Calculated properties

- PbSO3 (Pnma): r²SCAN shifted to the HSE06 gap + SOC optical absorption edge at 1 μm⁻¹ (direct transitions only) 4.34 eV, calculated absorption edge offset above Eg 0.00 eV, optical absorption edge at 10 μm⁻¹ (direct transitions only) 4.48 eV, absorption coefficient at 589 nm from direct transitions 0.00 per μm, ideal solar cell efficiency for a 0.5 μm thick absorber with direct absorption only 0.0 %
- Sr8MgMn6O20 (P1): r²SCAN+U shifted to the HSE06 gap optical absorption edge at 1 μm⁻¹ (direct transitions only) 2.84 eV, calculated absorption edge offset above Eg 0.02 eV, optical absorption edge at 10 μm⁻¹ (direct transitions only) 3.52 eV, absorption coefficient at 589 nm from direct transitions 0.00 per μm, ideal solar cell efficiency for a 0.5 μm thick absorber with direct absorption only 5.2 %
- TlU(PO4)2 (P-3m1): r²SCAN+U shifted to the HSE06 gap optical absorption edge at 1 μm⁻¹ (direct transitions only) 4.09 eV, calculated absorption edge offset above Eg 0.22 eV, optical absorption edge at 10 μm⁻¹ (direct transitions only) 4.22 eV, absorption coefficient at 589 nm from direct transitions 0.00 per μm, ideal solar cell efficiency for a 0.5 μm thick absorber with direct absorption only 0.0 %
- CsYMgI6 (P312): r²SCAN shifted to the HSE06 gap + SOC optical absorption edge at 1 μm⁻¹ (direct transitions only) 3.92 eV, calculated absorption edge offset above Eg 0.06 eV, optical absorption edge at 10 μm⁻¹ (direct transitions only) 4.20 eV, absorption coefficient at 589 nm from direct transitions 0.00 per μm, ideal solar cell efficiency for a 0.5 μm thick absorber with direct absorption only 0.1 %
- K3GaO3 (C2/m): r²SCAN shifted to the HSE06 gap optical absorption edge at 1 μm⁻¹ (direct transitions only) 4.54 eV, calculated absorption edge offset above Eg 0.21 eV, optical absorption edge at 10 μm⁻¹ (direct transitions only) 5.14 eV, absorption coefficient at 589 nm from direct transitions 0.00 per μm, ideal solar cell efficiency for a 0.5 μm thick absorber with direct absorption only 0.0 %
- CdHfBr6 (P-31c): r²SCAN+rVV10 shifted to the HSE06 gap optical absorption edge at 1 μm⁻¹ (direct transitions only) 4.05 eV, calculated absorption edge offset above Eg 0.03 eV, optical absorption edge at 10 μm⁻¹ (direct transitions only) 4.21 eV, absorption coefficient at 589 nm from direct transitions 0.00 per μm, ideal solar cell efficiency for a 0.5 μm thick absorber with direct absorption only 0.0 %
- C16H34N6O4S2 (P-1): r²SCAN+rVV10 shifted to the HSE06 gap optical absorption edge at 1 μm⁻¹ (direct transitions only) 4.44 eV, calculated absorption edge offset above Eg 0.28 eV, optical absorption edge at 10 μm⁻¹ (direct transitions only) 4.50 eV, absorption coefficient at 589 nm from direct transitions 0.00 per μm, ideal solar cell efficiency for a 0.5 μm thick absorber with direct absorption only 0.0 %
- Cs2TiBr4F2 (C2/m): r²SCAN+rVV10 shifted to the HSE06 gap optical absorption edge at 1 μm⁻¹ (direct transitions only) 3.04 eV, calculated absorption edge offset above Eg 0.21 eV, optical absorption edge at 10 μm⁻¹ (direct transitions only) 3.13 eV, absorption coefficient at 589 nm from direct transitions 0.00 per μm, ideal solar cell efficiency for a 0.5 μm thick absorber with direct absorption only 4.7 %
- RbBaAsS4 (P2_1/m): r²SCAN+rVV10 shifted to the HSE06 gap optical absorption edge at 1 μm⁻¹ (direct transitions only) 3.06 eV, calculated absorption edge offset above Eg 0.15 eV, optical absorption edge at 10 μm⁻¹ (direct transitions only) 3.96 eV, absorption coefficient at 589 nm from direct transitions 0.00 per μm, ideal solar cell efficiency for a 0.5 μm thick absorber with direct absorption only 3.8 %
- FeSbO4 (I-4m2): r²SCAN+U shifted to the HSE06 gap optical absorption edge at 1 μm⁻¹ (direct transitions only) 4.27 eV, calculated absorption edge offset above Eg 0.23 eV, optical absorption edge at 10 μm⁻¹ (direct transitions only) 4.32 eV, absorption coefficient at 589 nm from direct transitions 0.00 per μm, ideal solar cell efficiency for a 0.5 μm thick absorber with direct absorption only 0.0 %
- SrCaFe2O5 (Pna2_1): r²SCAN+U shifted to the HSE06 gap optical absorption edge at 1 μm⁻¹ (direct transitions only) 3.58 eV, calculated absorption edge offset above Eg 0.32 eV, optical absorption edge at 10 μm⁻¹ (direct transitions only) 4.27 eV, absorption coefficient at 589 nm from direct transitions 0.00 per μm, ideal solar cell efficiency for a 0.5 μm thick absorber with direct absorption only 1.1 %
- CuCdNp2O8 (Cmmm): r²SCAN shifted to the HSE06 gap optical absorption edge at 1 μm⁻¹ (direct transitions only) 3.58 eV, calculated absorption edge offset above Eg 0.61 eV, optical absorption edge at 10 μm⁻¹ (direct transitions only) 3.83 eV, absorption coefficient at 589 nm from direct transitions 0.00 per μm, ideal solar cell efficiency for a 0.5 μm thick absorber with direct absorption only 1.2 %
- Cs2SiTe2S (C2/m): r²SCAN+rVV10 shifted to the HSE06 gap optical absorption edge at 1 μm⁻¹ (direct transitions only) 3.16 eV, calculated absorption edge offset above Eg 0.31 eV, optical absorption edge at 10 μm⁻¹ (direct transitions only) 3.48 eV, absorption coefficient at 589 nm from direct transitions 0.00 per μm, ideal solar cell efficiency for a 0.5 μm thick absorber with direct absorption only 3.0 %
- FrRbTeF6 (P3): r²SCAN shifted to the HSE06 gap optical absorption edge at 1 μm⁻¹ (direct transitions only) 6.22 eV, calculated absorption edge offset above Eg 0.05 eV, optical absorption edge at 10 μm⁻¹ (direct transitions only) 6.24 eV, absorption coefficient at 589 nm from direct transitions 0.00 per μm, ideal solar cell efficiency for a 0.5 μm thick absorber with direct absorption only 0.0 %
- MgNiSnO(PO4)2 (Pnma): r²SCAN+U shifted to the HSE06 gap optical absorption edge at 1 μm⁻¹ (direct transitions only) 5.86 eV, calculated absorption edge offset above Eg 1.24 eV, optical absorption edge at 10 μm⁻¹ (direct transitions only) 6.40 eV, absorption coefficient at 589 nm from direct transitions 0.00 per μm, ideal solar cell efficiency for a 0.5 μm thick absorber with direct absorption only 0.0 %
- SrPb2MgCl8 (P2/m): r²SCAN shifted to the HSE06 gap + SOC optical absorption edge at 1 μm⁻¹ (direct transitions only) 4.18 eV, calculated absorption edge offset above Eg 0.26 eV, optical absorption edge at 10 μm⁻¹ (direct transitions only) 4.37 eV, absorption coefficient at 589 nm from direct transitions 0.00 per μm, ideal solar cell efficiency for a 0.5 μm thick absorber with direct absorption only 0.0 %
- Ra(OH)Br·2H2O (P4/nmm): r²SCAN+rVV10 shifted to the HSE06 gap optical absorption edge at 1 μm⁻¹ (direct transitions only) 6.27 eV, calculated absorption edge offset above Eg 0.09 eV, optical absorption edge at 10 μm⁻¹ (direct transitions only) 7.18 eV, absorption coefficient at 589 nm from direct transitions 0.00 per μm, ideal solar cell efficiency for a 0.5 μm thick absorber with direct absorption only 0.0 %
- KBi(C2O4)2·5H2O (Fdd2): r²SCAN+rVV10 shifted to the HSE06 gap optical absorption edge at 1 μm⁻¹ (direct transitions only) 4.53 eV, calculated absorption edge offset above Eg 0.28 eV, optical absorption edge at 10 μm⁻¹ (direct transitions only) 4.58 eV, absorption coefficient at 589 nm from direct transitions 0.00 per μm, ideal solar cell efficiency for a 0.5 μm thick absorber with direct absorption only 0.0 %
- C10H5IO3 (P-1): r²SCAN+rVV10 shifted to the HSE06 gap optical absorption edge at 1 μm⁻¹ (direct transitions only) 3.14 eV, calculated absorption edge offset above Eg 0.04 eV, optical absorption edge at 10 μm⁻¹ (direct transitions only) 3.14 eV, absorption coefficient at 589 nm from direct transitions 0.00 per μm, ideal solar cell efficiency for a 0.5 μm thick absorber with direct absorption only 3.1 %
- Fr2RbV3F12 (R-3): r²SCAN+U shifted to the HSE06 gap optical absorption edge at 1 μm⁻¹ (direct transitions only) 3.35 eV, calculated absorption edge offset above Eg 0.00 eV, optical absorption edge at 10 μm⁻¹ (direct transitions only) 3.37 eV, absorption coefficient at 589 nm from direct transitions 0.00 per μm, ideal solar cell efficiency for a 0.5 μm thick absorber with direct absorption only 0.9 %
- Cs2ZnSiSe4 (Fddd): r²SCAN+rVV10 shifted to the HSE06 gap optical absorption edge at 1 μm⁻¹ (direct transitions only) 3.87 eV, calculated absorption edge offset above Eg 0.37 eV, optical absorption edge at 10 μm⁻¹ (direct transitions only) 4.69 eV, absorption coefficient at 589 nm from direct transitions 0.00 per μm, ideal solar cell efficiency for a 0.5 μm thick absorber with direct absorption only 0.2 %
- C6H2N3Cl3 (P2_1): r²SCAN+rVV10 shifted to the HSE06 gap optical absorption edge at 1 μm⁻¹ (direct transitions only) 4.24 eV, calculated absorption edge offset above Eg 0.16 eV, optical absorption edge at 10 μm⁻¹ (direct transitions only) 4.35 eV, absorption coefficient at 589 nm from direct transitions 0.00 per μm, ideal solar cell efficiency for a 0.5 μm thick absorber with direct absorption only 0.0 %
- Ra(OH)2·H2O (Pmc2_1): r²SCAN+rVV10 shifted to the HSE06 gap optical absorption edge at 1 μm⁻¹ (direct transitions only) 5.82 eV, calculated absorption edge offset above Eg 0.32 eV, optical absorption edge at 10 μm⁻¹ (direct transitions only) 7.37 eV, absorption coefficient at 589 nm from direct transitions 0.00 per μm, ideal solar cell efficiency for a 0.5 μm thick absorber with direct absorption only 0.0 %
- SrCaO2 (I41/amd): r²SCAN shifted to the HSE06 gap optical absorption edge at 1 μm⁻¹ (direct transitions only) 5.08 eV, calculated absorption edge offset above Eg 0.06 eV, optical absorption edge at 10 μm⁻¹ (direct transitions only) 5.53 eV, absorption coefficient at 589 nm from direct transitions 0.00 per μm, ideal solar cell efficiency for a 0.5 μm thick absorber with direct absorption only 0.0 %
- RbCuO (I4/mmm): r²SCAN shifted to the HSE06 gap optical absorption edge at 1 μm⁻¹ (direct transitions only) 3.09 eV, calculated absorption edge offset above Eg 0.34 eV, optical absorption edge at 10 μm⁻¹ (direct transitions only) 3.87 eV, absorption coefficient at 589 nm from direct transitions 0.00 per μm, ideal solar cell efficiency for a 0.5 μm thick absorber with direct absorption only 3.2 %
- C19H14N4OS (P-1): r²SCAN+rVV10 shifted to the HSE06 gap optical absorption edge at 1 μm⁻¹ (direct transitions only) 2.93 eV, calculated absorption edge offset above Eg 0.04 eV, optical absorption edge at 10 μm⁻¹ (direct transitions only) 3.02 eV, absorption coefficient at 589 nm from direct transitions 0.00 per μm, ideal solar cell efficiency for a 0.5 μm thick absorber with direct absorption only 5.5 %
- MgNi2F6 (P-31m): r²SCAN+U shifted to the HSE06 gap optical absorption edge at 1 μm⁻¹ (direct transitions only) 6.41 eV, calculated absorption edge offset above Eg 0.01 eV, optical absorption edge at 10 μm⁻¹ (direct transitions only) 8.13 eV, absorption coefficient at 589 nm from direct transitions 0.00 per μm, ideal solar cell efficiency for a 0.5 μm thick absorber with direct absorption only 0.0 %
- CsNpF8 (P4/nmm): r²SCAN shifted to the HSE06 gap optical absorption edge at 1 μm⁻¹ (direct transitions only) 3.45 eV, calculated absorption edge offset above Eg 0.01 eV, optical absorption edge at 10 μm⁻¹ (direct transitions only) 3.50 eV, absorption coefficient at 589 nm from direct transitions 0.00 per μm, ideal solar cell efficiency for a 0.5 μm thick absorber with direct absorption only 1.5 %
- RbK3Na2Br6 (C2/m): r²SCAN+rVV10 shifted to the HSE06 gap optical absorption edge at 1 μm⁻¹ (direct transitions only) 5.47 eV, calculated absorption edge offset above Eg 0.02 eV, optical absorption edge at 10 μm⁻¹ (direct transitions only) 6.21 eV, absorption coefficient at 589 nm from direct transitions 0.00 per μm, ideal solar cell efficiency for a 0.5 μm thick absorber with direct absorption only 0.0 %
- CdSn2Cl6 (C2/m): r²SCAN+rVV10 shifted to the HSE06 gap optical absorption edge at 1 μm⁻¹ (direct transitions only) 4.07 eV, calculated absorption edge offset above Eg 0.34 eV, optical absorption edge at 10 μm⁻¹ (direct transitions only) 4.55 eV, absorption coefficient at 589 nm from direct transitions 0.00 per μm, ideal solar cell efficiency for a 0.5 μm thick absorber with direct absorption only 0.0 %
- NaTi2SbO6 (P4mm): r²SCAN shifted to the HSE06 gap optical absorption edge at 1 μm⁻¹ (direct transitions only) 4.32 eV, calculated absorption edge offset above Eg 1.16 eV, optical absorption edge at 10 μm⁻¹ (direct transitions only) 4.63 eV, absorption coefficient at 589 nm from direct transitions 0.00 per μm, ideal solar cell efficiency for a 0.5 μm thick absorber with direct absorption only 0.0 %
- RbInGa2Cl8 (P-3): r²SCAN+rVV10 shifted to the HSE06 gap optical absorption edge at 1 μm⁻¹ (direct transitions only) 4.54 eV, calculated absorption edge offset above Eg 0.02 eV, optical absorption edge at 10 μm⁻¹ (direct transitions only) 4.84 eV, absorption coefficient at 589 nm from direct transitions 0.00 per μm, ideal solar cell efficiency for a 0.5 μm thick absorber with direct absorption only 0.0 %